Task: estimate the DFT-PBEsol result for random substitution of tungsten by zinc in wolfram (space group Im-3m, #229) (c = 3.0/100 per lattice site).
Answer: minimum interatomic distance r_min for Zn-Zn pairs 2.65 Å, shortest Zn–W distance 2.71 Å and minimum interatomic distance r_min for W-W pairs 2.67 Å